{"formula": "polar orthorhombic (Pca21) ZrO2 with Zn on 3.12% of the cation sites and compensating vacancies on 1.56% of the O sites", "case": "(111) film at +2% biaxial strain, one quasi-random Zr31ZnO63 cell, uniform polarization reversal through the tetragonal structure", "xc": "r2SCAN+rVV10", "remark": "this method missed its lab check; real films switch at far lower fields", "intrinsic coercive field from the path's steepest slope (forward) [MV/cm]": 5.4, "intrinsic coercive field from the path's steepest slope (backward) [MV/cm]": 5.3}
{"formula": "Pca2₁ HfO2 with Al on 6.25% and W on 3.12% of the cation sites", "case": "stress-free, one Hf29Al2WO64 SQS, homogeneous ferroelectric reversal along the tetragonal-mediated path", "xc": "PBEsol", "remark": "the same calculation in r2SCAN+rVV10 missed its lab check; the tetragonal structure is distorted; real films switch at far lower fields", "intrinsic coercive field from the path's steepest slope (forward) [MV/cm]": 10.4, "intrinsic coercive field from the path's steepest slope (backward) [MV/cm]": 12.2}
{"formula": "wurtzite-structure Al0.67Sc0.33N containing 2.08 at.% zinc and 2.08 at.% titanium relative to total cations", "case": "fully relaxed, one Al30Sc16TiZnN48 SQS, uniform switching through the layered hexagonal (P6_3/mmc) structure", "xc": "PBEsol", "remark": "the same calculation in r2SCAN+rVV10 missed its lab check; real films switch at far lower fields", "intrinsic coercive field from the path's steepest slope (forward) [MV/cm]": 7.7, "intrinsic coercive field from the path's steepest slope (backward) [MV/cm]": 6.8}
{"formula": "ZrO2:Ho (Pca2₁, 6.25% cation-site substitution, 1.56% of O sites vacant for charge balance)", "case": "fully relaxed at zero stress, one Zr30Ho2O63 special quasirandom structure, uniform switching path that exchanges the polar and spacer layers", "xc": "LDA", "remark": "the same calculation in r2SCAN+rVV10 missed its lab check; real films switch at far lower fields", "intrinsic coercive field from the path's steepest slope (forward) [MV/cm]": 8.9, "intrinsic coercive field from the path's steepest slope (backward) [MV/cm]": 7.1}
{"formula": "HfO2:Y (Pca2₁, 6.25% cation-site substitution, 1.56% of O sites vacant for charge balance)", "case": "(001) layer under equibiaxial strain of -1%, one Hf30Y2O63 special quasi-random cell, domain-wall-free switching through Pbcm with oxygen displaced across the cation layers", "xc": "r2SCAN+rVV10", "remark": "this method missed its lab check; real films switch at far lower fields", "intrinsic coercive field from the path's steepest slope (forward) [MV/cm]": 19.2, "intrinsic coercive field from the path's steepest slope (backward) [MV/cm]": 18.8}
{"formula": "Pca2₁ ZrO2 with Ca on 6.25% and Mo on 6.25% of the cation sites", "case": "stress-free, one Zr28Ca2Mo2O64 SQS, homogeneous ferroelectric reversal along the tetragonal-mediated path", "xc": "PBEsol", "remark": "the same calculation in r2SCAN+rVV10 missed its lab check; probably an upper bound; real films switch at far lower fields", "intrinsic coercive field from the path's steepest slope (forward) [MV/cm]": 8.1, "intrinsic coercive field from the path's steepest slope (backward) [MV/cm]": 9.1}
{"formula": "polar orthorhombic (Pca21) Hf0.5Zr0.5O2", "case": "(101) film at +1% biaxial strain, one quasi-random Hf16Zr16O64 cell, uniform polarization reversal with oxygen crossing the cation planes, through Pbcm", "xc": "PBEsol", "remark": "the same calculation in r2SCAN+rVV10 missed its lab check; real films switch at far lower fields", "intrinsic coercive field from the path's steepest slope (forward) [MV/cm]": 17.3, "intrinsic coercive field from the path's steepest slope (backward) [MV/cm]": 17.2}
{"formula": "orthorhombic (oIII, Pca2_1) ZrO2 with 1.56% of its oxygen sites left vacant without charge compensation", "case": "(111) film, +2% biaxial strain, Zr32O63 supercell, uniform switching with O crossing the cation planes via Pbcm", "xc": "r2SCAN+rVV10", "remark": "this method missed its lab check; real films switch at far lower fields", "intrinsic coercive field from the path's steepest slope (forward) [MV/cm]": 14.1, "intrinsic coercive field from the path's steepest slope (backward) [MV/cm]": 14.3}